[r²SCAN] MgCoIn (Pmmm): average partial charge on magnesium by Bader partitioning = 1.45 e, average partial charge on cobalt by Bader partitioning = -1.26 e, average partial charge on indium by Bader partitioning = -0.19 e
[r2SCAN+rVV10 shifted to the HSE06 gap] Rb2(N3)I (P4/mbm): ordinary-ray index of refraction at a wavelength of 589 nm = 1.88, real part of the refractive index for E ∥ c at 589 nm = 1.67
[r²SCAN] KHf4CN4 (R-3m): CIELAB lightness L* = 58, CIELAB red-green coordinate a* = 2, color parameter b* = 8, C*_ab = 9
[r2SCAN+U+rVV10] BaMoCl6 (R-3): volume per atom = 28.1 A^3/atom
[r²SCAN] rorisite (CaClF) (P4/nmm): m_n* parallel to the (001) plane = 0.56 m₀, electron mass parallel to the c-axis = 1.1 m₀
[r²SCAN] PdPtZn4 (C2/m): Fermi-level DOS including spin-orbit effects = 0.27 per eV per atom
[r²SCAN] Sr3LaIn2 (Pmc2_1): heat of formation = -0.42 eV/atom
[r2SCAN+rVV10] Ba4TeSeI2 (P2/m): width of the hyperbolic region = 0.00 eV, average interband ε₂ between 800 and 2500 nm = 2.8
[r2SCAN+rVV10] LiTlPaCl6 (P-31c): energy separation to the next valence band of the same spin = 0.00 eV, energy spacing ΔE between the α- and β-spin valence-band tops = 2.15 eV
[r²SCAN] V5WRu2 (I4/mmm): EFG V_zz (W) = 14.9 ×10²¹ V/m², EFG asymmetry (W) = 0.00, EFG V_zz (Ru) = -4.03 ×10²¹ V/m², EFG asymmetry (Ru) = 0.00, size of the Ru NMR quadrupolar coupling C_Q = 44.8 MHz, highest NQR transition frequency for Ru = 13.5 MHz
[r²SCAN] Ti3InGa2 (P4/mmm): EFG V_zz (In) = -10.8 ×10²¹ V/m², EFG asymmetry (In) = 0.00, size of the In NMR quadrupolar coupling C_Q = 201 MHz, highest NQR transition frequency for In = 33.6 MHz, EFG V_zz (Ga) = -8.31 ×10²¹ V/m², EFG asymmetry (Ga) = 0.00
[r²SCAN] DyRh4B4 (P4_2/nmc): imaginary part of the interband dielectric function at 0.5 eV = 50, imaginary part of the interband dielectric function at 0.75 eV = 40, imaginary part of the interband dielectric function at 1 eV = 25, imaginary part of the interband dielectric function at 1.25 eV = 27, imaginary part of the interband dielectric function at 1.5 eV = 27, imaginary part of the interband dielectric function at 2 eV = 19